Computed values

Mg2Pd2Au (space group Cmc21)
functional: r2SCAN
PDOS(EF) of palladium 4d orbitals per eV per atom of Pd: 0.15
PDOS(EF) of gold 5d orbitals per eV per atom of Au: 0.043

CaRhP2O7 (space group Imma)
functional: r2SCAN
PDOS(EF) of calcium 3d orbitals per eV per atom of Ca: 0.005
PDOS(EF) of rhodium 4d orbitals per eV per atom of Rh: 1.22
PDOS(EF) of phosphorus 3p orbitals per eV per atom of P: 0.003
PDOS(EF) of oxygen 2p orbitals per eV per atom of O: 0.043

Ag2MgF5 (space group Pbcn)
functional: r2SCAN
PDOS(EF) of silver 4d orbitals per eV per atom of Ag: 0.32
PDOS(EF) of fluorine 2p orbitals per eV per atom of F: 0.061

Na2LiAs2 (space group C2/m)
functional: r2SCAN
PDOS(EF) of arsenic 4s orbitals per eV per atom of As: 0.005
PDOS(EF) of arsenic 4p orbitals per eV per atom of As: 0.75

Ni3S8 (space group R-3)
functional: r2SCAN
PDOS(EF) of nickel 3d orbitals per eV per atom of Ni: 0.31
PDOS(EF) of sulfur 3p orbitals per eV per atom of S: 0.31

Na3Ni2PtO6 (space group C2/m)
functional: r²SCAN+U
PDOS(EF) of nickel 3d orbitals per eV per atom of Ni: 0.47
PDOS(EF) of platinum 5d orbitals per eV per atom of Pt: 1.35
PDOS(EF) of oxygen 2p orbitals per eV per atom of O: 0.69

Y5Te (space group P4/mmm)
functional: r2SCAN
PDOS(EF) of yttrium 4d orbitals per eV per atom of Y: 0.83
PDOS(EF) of tellurium 5s orbitals per eV per atom of Te: 0.027
PDOS(EF) of tellurium 5p orbitals per eV per atom of Te: 0.091

TiVMo4 (space group C2/m)
functional: r2SCAN
PDOS(EF) of titanium 3d orbitals per eV per atom of Ti: 0.76
PDOS(EF) of vanadium 3d orbitals per eV per atom of V: 0.74
PDOS(EF) of molybdenum 4d orbitals per eV per atom of Mo: 0.41

Li2PaTiSe4 (space group P2/m)
functional: r2SCAN
PDOS(EF) of protactinium 6d orbitals per eV per atom of Pa: 0.079
PDOS(EF) of protactinium 5f orbitals per eV per atom of Pa: 0.046
PDOS(EF) of titanium 3d orbitals per eV per atom of Ti: 0.13
PDOS(EF) of selenium 4p orbitals per eV per atom of Se: 0.007

La12Zn5In (space group Immm)
functional: r2SCAN
PDOS(EF) of lanthanum 5d orbitals per eV per atom of La: 1.08
PDOS(EF) of lanthanum 4f orbitals per eV per atom of La: 0.11
PDOS(EF) of zinc 3d orbitals per eV per atom of Zn: 0.016
PDOS(EF) of indium 5s orbitals per eV per atom of In: 0.032
PDOS(EF) of indium 5p orbitals per eV per atom of In: 0.60

La2Rh5Ga2Sn (space group P4/mbm)
functional: r2SCAN
PDOS(EF) of lanthanum 5d orbitals per eV per atom of La: 0.20
PDOS(EF) of lanthanum 4f orbitals per eV per atom of La: 0.024
PDOS(EF) of rhodium 4d orbitals per eV per atom of Rh: 0.28
PDOS(EF) of gallium 4s orbitals per eV per atom of Ga: 0.029
PDOS(EF) of gallium 4p orbitals per eV per atom of Ga: 0.17
PDOS(EF) of tin 5s orbitals per eV per atom of Sn: 0.044

Nb3Al2 (space group P4/mbm)
functional: r2SCAN
PDOS(EF) of niobium 4d orbitals per eV per atom of Nb: 0.52
PDOS(EF) of aluminum 3p orbitals per eV per atom of Al: 0.071

YNiCu2Ga4 (space group R-3m)
functional: r2SCAN
PDOS(EF) of yttrium 4d orbitals per eV per atom of Y: 0.66
PDOS(EF) of nickel 3d orbitals per eV per atom of Ni: 0.49
PDOS(EF) of copper 3d orbitals per eV per atom of Cu: 0.10
PDOS(EF) of gallium 4s orbitals per eV per atom of Ga: 0.034
PDOS(EF) of gallium 4p orbitals per eV per atom of Ga: 0.32

Ca3Pd8Bi (space group R3m)
functional: r2SCAN
PDOS(EF) of calcium 3d orbitals per eV per atom of Ca: 0.20
PDOS(EF) of palladium 4d orbitals per eV per atom of Pd: 0.58
PDOS(EF) of bismuth 6s orbitals per eV per atom of Bi: 0.030
PDOS(EF) of bismuth 6p orbitals per eV per atom of Bi: 0.99

ScHfIrAu (space group P4mm)
functional: r2SCAN
PDOS(EF) of scandium 3d orbitals per eV per atom of Sc: 0.69
PDOS(EF) of hafnium 5d orbitals per eV per atom of Hf: 0.97
PDOS(EF) of iridium 5d orbitals per eV per atom of Ir: 0.71
PDOS(EF) of gold 5d orbitals per eV per atom of Au: 0.12

V8Mo4Cr (space group C2/m)
functional: r2SCAN
PDOS(EF) of vanadium 3d orbitals per eV per atom of V: 1.13
PDOS(EF) of molybdenum 4d orbitals per eV per atom of Mo: 0.46
PDOS(EF) of chromium 3d orbitals per eV per atom of Cr: 0.77

BiGaSe (space group P3m1)
functional: r²SCAN+rVV10
PDOS(EF) of bismuth 6s orbitals per eV per atom of Bi: 0.017
PDOS(EF) of bismuth 6p orbitals per eV per atom of Bi: 0.42
PDOS(EF) of gallium 4s orbitals per eV per atom of Ga: 0.002
PDOS(EF) of gallium 4p orbitals per eV per atom of Ga: 0.015
PDOS(EF) of selenium 4p orbitals per eV per atom of Se: 0.017

diiron silicide (space group Pnma)
functional: r2SCAN
PDOS(EF) of iron 3d orbitals per eV per atom of Fe: 0.58
PDOS(EF) of silicon 3p orbitals per eV per atom of Si: 0.16

ScMnSi2 (space group Pbam)
functional: r2SCAN
PDOS(EF) of scandium 3d orbitals per eV per atom of Sc: 0.34
PDOS(EF) of manganese 3d orbitals per eV per atom of Mn: 0.50
PDOS(EF) of silicon 3p orbitals per eV per atom of Si: 0.10

Fe2NiIr6 (space group P4_2/mnm)
functional: r2SCAN
PDOS(EF) of iron 3d orbitals per eV per atom of Fe: 0.57
PDOS(EF) of nickel 3d orbitals per eV per atom of Ni: 0.57
PDOS(EF) of iridium 5d orbitals per eV per atom of Ir: 0.80

Zn2Ga6Al3 (space group R-3m)
functional: r2SCAN
PDOS(EF) of zinc 3d orbitals per eV per atom of Zn: 0.011
PDOS(EF) of gallium 4s orbitals per eV per atom of Ga: 0.11
PDOS(EF) of gallium 4p orbitals per eV per atom of Ga: 0.23
PDOS(EF) of aluminum 3p orbitals per eV per atom of Al: 0.21

Pt5Cu6 (space group P1)
functional: r2SCAN
PDOS(EF) of platinum 5d orbitals per eV per atom of Pt: 0.80
PDOS(EF) of copper 3d orbitals per eV per atom of Cu: 0.22

La4Te3 (space group I-43d)
functional: r²SCAN+rVV10
PDOS(EF) of lanthanum 5d orbitals per eV per atom of La: 0.45
PDOS(EF) of lanthanum 4f orbitals per eV per atom of La: 0.061
PDOS(EF) of tellurium 5s orbitals per eV per atom of Te: 0.004
PDOS(EF) of tellurium 5p orbitals per eV per atom of Te: 0.036

Ni15Al4Ge (space group P4/mmm)
functional: r2SCAN
PDOS(EF) of nickel 3d orbitals per eV per atom of Ni: 0.64
PDOS(EF) of aluminum 3p orbitals per eV per atom of Al: 0.13
PDOS(EF) of germanium 4s orbitals per eV per atom of Ge: 0.030
PDOS(EF) of germanium 4p orbitals per eV per atom of Ge: 0.16